Calculated properties

Q: What does PET-OMat-S (machine-learned potential) give for Pb5Ge4Si3 in P3m1?
A: The V/N is 30 A^3/atom.

Task: estimate the r2SCAN+SOC result for BaPdSn₃ in Fmm2, #42.
Answer: V/N 27 A^3/atom

Task: estimate the rVV10 result for Sc3OsRuAu in I4/mmm.
Answer: DOS within ~0.4 eV of E_F 0.444 states/eV per atom

Task: estimate the GGA-PBEsol result for Y₂RhCdAl₄ in Amm2, #38.
Answer: softest optical mode frequency at q = 0 (negative if unstable) 101.6 cm⁻¹, electron-phonon coupling strength λ 0.300 and 300 K electron mean free path 7.246 nm

Q: What does GGA-PBEsol give for CuAu2NiIn in P3m1 (on the lattice of CuAu2AgIn)?
A: The DOS within ~0.2 eV of E_F is 0.615 states/eV per atom.

Q: What does GGA-PBEsol give for Hf₂Zr₃Rh in R-3m, #166 (on the lattice of Hf2Ti3Rh)?
A: The phonon-induced electrical resistivity parallel to the basal plane at 300 K is 67.50 uOhm cm, the phonon contribution to the c-axis resistivity at 300 K is 45.42 uOhm cm, the electron-phonon coupling strength λ is 0.739 and the 300 K electron mean free path is 2.489 nm.

Task: estimate the v2-sregTM result for Ca₂Ag₃Au in R-3m, #166.
Answer: computed band gap E_g 0.0 eV

Task: estimate the PET-OMat-S (machine-learned potential) result for NiPtAg₂O₄ in P2/m, #10.
Answer: V/N 13 A^3/atom

Task: estimate the GGA-PBEsol result for CuGe₄S₂Se₃ in R3m, #160.
Answer: E_f -0.2 eV atom⁻¹

Task: estimate the B3LYP result for W₃MoS₅Se₃ in P3m1, #156 (+0.8% uniaxial strain along [11-20]).
Answer: computed band gap E_g 1.4 eV

Task: estimate the PET-OMAD-S (machine-learned potential) result for LaRh₂SiAs in I4mm, #107.
Answer: bulk elastic modulus 134 GPa

Task: estimate the SOGGA result for CsLiCdTeSe in C2221.
Answer: bulk elastic modulus 22 GPa

Task: estimate the HSE result for Pt3Pd in I4/mmm (+1.5% biaxial strain in the (001) plane).
Answer: DOS within ~0.2 eV of E_F 1.169 states/eV per atom, Fermi velocity averaged over the Fermi surface 3.482 10⁵ m/s, energy difference ΔE with respect to the unstrained lattice 0.283 meV/atom and mean in-plane stress σ_∥ (positive = tensile) 0.717 GPa

Task: estimate the PET-OMAD-S (machine-learned potential) result for VMoGe₄ in C2/m, #12.
Answer: E_f -0.2 eV atom⁻¹

Task: estimate the SevenNet-l3i5 (machine-learned potential) result for Ba2MoO4 in I4/mmm.
Answer: softest optical mode frequency at q = 0 (negative if unstable) 75.28 cm⁻¹

Q: What does r2SCAN+D3(BJ)-ATM give for Zr₃P₂O₃ in Cmcm, #63?
A: The V/N is 18 A^3/atom.

Task: estimate the r²SCAN result for RbKCaH₄ in I4mm, #107.
Answer: softest optical mode frequency at q = 0 (negative if unstable) 67.15 cm⁻¹, ⟨ε_∞⟩ 2.761, mean long-wavelength refractive index 1.662 and birefringence (n_e − n_o) -0.013

Experiment gives unstrained BAs (F-43m) a smallest direct gap of 4.12 eV (298 K, ellipsometry).
Q: What does evGW0@r2SCAN give for c-BAs (+2% uniaxial strain along [001])?
A: The computed lowest direct band-gap energy E_dir is 4.179 eV.

Task: estimate the r²SCAN result for InSbO₃ in R3m, #160 (at 3 GPa).
Answer: softest optical mode frequency at q = 0 (negative if unstable) 157.9 cm⁻¹, ⟨ε_∞⟩ 4.166, mean long-wavelength refractive index 2.041 and birefringence (n_e − n_o) -0.077

Q: What does HSE give for Cd₃HgS₂Se₂ in R3m, #160 (+3% biaxial strain in the (10-10) plane, other dimensions held)?
A: The softest optical mode frequency at q = 0 (negative if unstable) is 26.44 cm⁻¹.

Task: estimate the rVV10 result for AgSnGaF₆ in P3, #143.
Answer: c33 31.48 GPa, c44 9.52 GPa, ν_VRH 0.300, speed of sound (longitudinal, polycrystalline) 2.908 km s⁻¹, S-wave velocity of the polycrystalline material 1.554 km s⁻¹ and Debye temperature from elastic wave velocities 215.4 K

Q: What does HSEsol give for SnHfSi2O8 in Cmmm?
A: The computed band gap E_g is 4.7 eV.

Q: What does r2SCAN+D3(BJ) give for HfPt2SSe5 in P3m1?
A: The V/N is 22 A^3/atom.

Q: What does r2SCAN+rVV10 give for VGe₂I₆ in C2/m, #12?
A: The density ρ is 5.125 g/cc, the mean nearest-neighbour distance is 2.916 Å, the cell length a is 15.51 Å, the b is 4.168 Å, the c is 9.956 Å and the β angle of the conventional unit cell is 105.4 degrees.